With N12, we obtain for RuSrTeO<sub>6</sub> (#149) a magnetic moment per atom of 0.22 μ_B/atom.
With GGA-PBEsol, we obtain for AgCeCa<sub>2</sub>S<sub>4</sub> (#10) a magnetic moment per atom of 0.12 μ_B/atom.